Computed values

TiN(111), with a full layer of O in the places of the next N, and H on one O in three, C atom (in C2H6Al; bonded to 3 H and Al; C-Al 1.95 Å) of the adsorbed product of the step O-H* + AlMe3 → O-AlMe2* + CH4, coverage 1.08 per nm² by RPBE ΔSCF on r2SCAN+rVV10 geometries (remark: not checked against measurements; an idealized termination; the product may have lower forms; the hole is probably overscreened in this small cell) -> vacuum-referenced C 1s BE shift (adsorbate-free substrate's work function added) from the vapor-phase AlMe3 value for C with bonds to 3 H and Al -2.58 eV